* LaO2 [Fm-3m]: optB88-vdW D(E) averaged from about 0.2 eV below to about 0.2 eV above E_F 1.961 states/eV per atom, mean Fermi velocity ⟨v_F⟩ 1.590 10⁵ m/s, ΔE relative to Immm 180.5 meV atom⁻¹